The etch step *Al + *OH + HCl(g) → *Al-Cl + H2O(g) (HCl turning OH into H2O) on hydroxylated α-Al₂O₃(0001) slab with a terminal OH density of 5.1 nm⁻² and a bridging OH density of 5.1 nm⁻² (1.37 nm² surface cell) was studied in r2SCAN+rVV10 (remark: the saddle covers only a later part of the step), where its Al-Cl distance at the transition state (a bond that the reaction forms) equals 3.06 Å, its O-H distance at the transition state (a bond that the reaction forms) equals 1.04 Å, its Cl-H distance at the transition state (a bond that the reaction breaks) equals 1.83 Å and its O-Al distance at the transition state (a bond that the reaction breaks) equals 1.85 Å.